Calculated properties

Formula, System, Functional, Remark, Result
"Si–N bond-breaking step in wet etching of silicon nitride by aqueous F⁻ (Si(OH)-NH at one corner of a Si₄(NH)₆ cage cluster, H at the others)", "3 added explicit waters, c(etchant) = 1 mol/L, along the associative path", ωB97M-V/C-PCM//B3LYP-D4, this method missed its lab check, "G(adduct intermediate) − G(separated reactants) at 25 °C 35.1 kJ/mol; G_rel of the second TS (Si–N bond rupture with 2 H transfers, 25 °C, isolated reactants = 0) 56.1 kJ/mol"
aqueous Si(OH)₃-F + H₃PO₄ reaction (Si-F cleavage), "3 added explicit waters, c(etchant) = 1 mol/L, along the associative path", PBE0-D3(BJ)/SMD//B3LYP-D4, this method missed its lab check, G(adduct intermediate) − G(separated reactants) at 25 °C 16.1 kJ/mol
"the aqueous cleavage of the In-O bond of In(OH)2(H2O)-OSn(OH)3 (a cluster model of an oxide of In, Ga, Zn or Sn, such as IGZO or ITO) by F⁻", "3 further explicit waters, etchant at 1 mol/L, a path on which the metal first binds the new group", r2SCAN-D4/SMD//B3LYP-D4, "this method missed its lab check; includes the metal's uptake of water; the metal may hold too few waters; forms with a further bridge, which can be much lower, were left out", "ΔG of the intermediate vs. separated reactants (bond intact, new ligand other than H2O on the metal, 25 °C) -115.2 kJ/mol"
HCl attack on an Y(OH)₂(H₂O)-OY(OH)₂(H₂O) cluster representing Y₂O₃ with Y–O bond rupture in aqueous medium, "3 extra explicit H2O, [preassociated etchant] = 1 M, via initial coordination of the entering group to the metal", ωB97M-V/SMD//B3LYP-D4, "this method missed its lab check; includes the metal's uptake of water; the metal may hold too few waters; forms with a further bridge, which can be much lower, were left out", "ΔG of the intermediate vs. separated reactants (bond intact, new ligand other than H2O on the metal, 25 °C) -148.6 kJ/mol; relative Gibbs energy of the post-reaction complex (25 °C, separated reactants as zero) -114.0 kJ/mol"
H₃PO₄ attack on a Si(OH)₃-OSiF₃ cluster representing SiO₂ with Si–O bond rupture in aqueous medium, "3 added explicit waters, c(etchant) = 1 mol/L, along the associative path", ωB97M-V/SMD//B3LYP-D4, this method missed its lab check, G(adduct intermediate) − G(separated reactants) at 25 °C 29.2 kJ/mol
aqueous-phase hydrolysis of the Ga-Sb linkage by H₃O⁺ in the Ga(OH)₂(H₂O)-SbH₂ cluster representing GaSb, "hydrolytic pathway, 1 M etchant, 3 added explicit waters", ωB97M-V/C-PCM//B3LYP-D4, this method missed its lab check; includes the metal's uptake of water; the metal may hold too few waters, "ΔG of INT relative to isolated reactants at 25 °C (bond uncleaved, no new non-water ligand on the metal) 44.4 kJ/mol; relative Gibbs energy of the post-reaction complex (25 °C, separated reactants as zero) 20.7 kJ/mol"
"HF₂⁻-mediated aqueous-phase cleavage of the Si-O bond at Si(OH)₂-O in the ring Si(OH)₂O(SiH₂O)₄, standing for SiO₂", "3 added explicit waters, c(etchant) = 1 mol/L, along the associative path", LC-ωPBE-D3(BJ)/SMD//B3LYP-D4, this method missed its lab check, G(adduct intermediate) − G(separated reactants) at 25 °C 22.6 kJ/mol